DFT results

formula & space group & case & functional & remark & result \\
\hline
Zn$_{2}$Mo$_{3}$O$_{8}$ & P6$_{3}$mc & Pb replacing Zn (Pb$_{Zn}$) (6-fold site), substitution level 1/4 & HSE06 & doubtful: this method may have relaxed the cell to another structure than the given one & lattice parameter a 5.731 angstrom; c-axis length 11.08 angstrom; average bond length at the dopant site (6 nearest neighbors) 2.458 angstrom; change in average atomic volume 6.088 % \\
Ti3Sn & Cmcm & (010) surface, 15.6 Å film & PBEsol+DMFT & - & maximum dynamically screened moment of a d shell in the paramagnetic state 0.494 μB; largest instantaneous d-electron local moment 1.756 μB; ratio of the quasiparticle effective mass to the band mass 1.351 \\
CoPTe & Pbca & - & PBEsol & - & E$_{form}$ -0.42 eV/atom \\
Li$_{2}$Ba$_{2}$ZrS$_{5}$ & C2/m & (010) surface, thickness t = 6.0 Å & optB88-vdW & - & ionisation energy 4.66 eV \\
YGaF$_{6}$ & Fm-3m & - & BLYP & - & calculated E$_{gap}$ 6.74 eV \\
Y2PdGa7 & P4mm & neutral Y vacancy (next to 16 Ga), 30-atom cell & HSE06 & - & N(E) within ~0.4 eV of E$_{F}$ 0.267 states/eV per atom \\
BaZrGeO$_{5}$ & C2/c & Bi replacing Ge (Bi$_{Ge}$), substitution level 1/4 & rev-vdW-DF2 & doubtful: it includes the strain energy of another functional's geometry & substitutional energy 3.26 eV \\
Ta$_{2}$Mo$_{5}$ & R-3m & - & PET-OMat-S (machine-learned potential) & - & cell volume per atom 16.4 Å^3/atom \\
Ca$_{3}$YZr$_{2}$N$_{6}$ & C2/m & (010) surface, thickness t = 15.1 Å & r2SCAN & - & nearest-neighbor distance averaged over all atoms 2.245 angstrom; distance between the top and bottom atomic planes of the slab 13.64 angstrom; minimum nearest-neighbour distance 2.050 angstrom \\
LaNiCuGa & R3m & Pt replacing Ni (Pt$_{Ni}$), substitution level 1/8 & r2SCAN & - & substitutional energy -1.17 eV \\
Pt4GaSn & P4/mmm & (101) surface, 3.4 Å film & HSE06 & - & N(E) within ~0.2 eV of E$_{F}$ 0.191 states/eV per atom \\
Cd$_{2}$ZnS$_{2}$Se & P3m1 & neutral F interstitial defect (F$_{i}$), 24-atom cell, chemical potentials of the pure elements & WC & doubtful: it includes the strain energy of another functional's geometry & formation enthalpy -1.76 eV \\
La$_{2}$Pt$_{8}$Cu$_{2}$AlGa$_{3}$ & Pm & - & PBEsol & - & E$_{form}$ -0.74 eV/atom \\
gamma-Nb4N3 & I4/mmm & W substituting for Nb (5-fold site), 1 in 20 & PBEsol & - & N(E) within ~0.4 eV of E$_{F}$ 0.390 states/eV per atom \\
TiAuAlGa & Pmmm & - & r2SCAN+rVV10 & - & N(E) within ~0.4 eV of E$_{F}$ 0.456 states/eV per atom \\
Cr$_{2}$MoAu$_{12}$ & I4/m & - & PET-OMat-S (machine-learned potential) & - & cell volume per atom 17.3 Å^3/atom \\
TiMoSe$_{2}$Te$_{2}$ & P3m1 & S replacing Se (S$_{Se}$) (site 4 of 4), substitution level 1/12 & r2SCAN & - & N(E) within ~0.4 eV of E$_{F}$ 0.419 states/eV per atom \\
Pt$_{7}$Cu$_{4}$ & P-1 & neutral Pt vacancy defect (Vac$_{Pt}$) (site 2 of 4), supercell size: 33 atoms, chemical potential limit: Cu-rich & HSE06 & doubtful: it includes the strain energy of another functional's geometry & formation enthalpy 1.08 eV \\
Mg$_{3}$IrZn$_{8}$ & Cm & neutral Mg vacancy defect (Vac$_{Mg}$) (next to 1 Ir, 3 Mg and 12 Zn), supercell of 36 atoms & r2SCAN+SOC & - & N(E) within ~0.4 eV of E$_{F}$ 0.203 states/eV per atom \\
TiGaAl & I41/amd & (001) surface, 18.0 Å film & r2SCAN+SOC & - & N(E) within ~0.2 eV of E$_{F}$ 0.419 states/eV per atom \\
LaPtCu4 & F-43m & neutral Pt vacancy, 24-atom cell & r2SCAN+SOC & - & N(E) within ~0.4 eV of E$_{F}$ 0.466 states/eV per atom \\
Zn$_{2}$In$_{2}$O$_{5}$ & R3m & (11-20) surface, thickness t = 6.9 Å & N12 & - & ionisation energy 5.66 eV \\
TaRh$_{2}$Al & P4/mmm & - & PET-OMAD-S (machine-learned potential) & - & E$_{form}$ -0.81 eV/atom \\
Fe$_{15}$Si & Pm-3m & neutral Si on the Fe site (Si$_{Fe}$) (site 1 of 4), supercell size: 32 atoms, chemical potential limit: Fe-rich & r2SCAN+rVV10 & doubtful: it includes the strain energy of another functional's geometry & formation enthalpy 0.07 eV \\
IrAl$_{3}$ & Cmcm & (001) surface, thickness t = 8.4 Å & PET-OMAD-S (machine-learned potential) & - & surface energy per unit area 1.91 J/m2 \\
YRh$_{2}$Zn$_{4}$ & P4$_{2}$/mnm & (100) surface, thickness t = 11.0 Å & r2SCAN & - & nearest-neighbor distance averaged over all atoms 2.561 angstrom; distance between the top and bottom atomic planes of the slab 10.54 angstrom; minimum nearest-neighbour distance 2.423 angstrom \\
BaCuAs & P2$_{1}$3 & - & HSE06 & - & effective mass of electrons 0.54 m0 \\
Ca$_{4}$ZnAl & P4/mmm & neutral Al on the Ca site (Al$_{Ca}$) (4-fold site), 24-atom cell, chemical potentials of the pure elements & mBEEF & doubtful: it includes the strain energy of another functional's geometry & formation enthalpy -0.23 eV \\
Hg5O4Cl2 & Ibam & - & r2SCANh & - & calculated widest DOS gap near the Fermi level E$_{F}$ 1.278 eV; calculated gap between the highest occupied and lowest unoccupied levels 1.278 eV \\
Ba$_{2}$ZnAl$_{7}$ & P-4m2 & K replacing Ba (K$_{Ba}$), substitution level 1/8 & PET-OMAD-S (machine-learned potential) & - & substitutional energy 1.60 eV \\
Ca2SnGeSe4 & P2/m & neutral Li interstitial, 32-atom cell, from the pure elements & HSE06 & doubtful: it includes the strain energy of another functional's geometry & formation enthalpy 0.13 eV \\
VAl5 & P6322 & (10-10) surface, 4.2 Å film & r2SCAN & - & nearest-neighbor distance averaged over all atoms 2.679 angstrom; distance between the top and bottom atomic planes of the slab 2.863 angstrom; minimum nearest-neighbour distance 2.670 angstrom \\